First-principles data

Cs₂SrMnBr₆ (space group P3̄m1, #164), (101̄0) facet, slab thickness = 20.0 Å / r2SCAN+rVV10 / net spin moment: 0.50 μB per atom
C15 TiCr₂, Na substituting for Cr, 1 out of 16 / SG4 / DOS within ~0.4 eV of EF: 0.967 states/eV per atom
K₂LiGaAs₂ (space group Cmce, #64), (110) facet, slab thickness = 4.8 Å / MACE-MPA-0 (machine-learned potential) / specific surface energy: 0.38 J/m²
ordered In₀.₂₅Ga₀.₇₅P (space group P4̄m2, #115) / HSE06 hybrid DFT / unit-cell parameter a: 3.931 angstrom / unit cell dimension c: 11.21 angstrom
Cs₂Ga₂As₂O (space group C2/m, #12) / HSE06 hybrid DFT / calculated direct gap Eg,dir: 1.761 eV
Cd₄Hf₃SnO₁₂ (space group P1̄, #2) / SevenNet-0 (machine-learned potential) / B0: 168 GPa
La₄YSn₃ (space group I4/mcm, #140), (101) facet, slab thickness = 11.1 Å / r2SCAN meta-GGA / work function Φ: 3.05 eV
NaCuTiF6 (space group P312) / WC (remark: doubtful: it includes the strain energy of another functional's geometry) / ΔH_mix relative to Na₂TiF₆ (P3̄1m) and Cu₂TiF₆ (P3̄1m): 7.665 meV per atom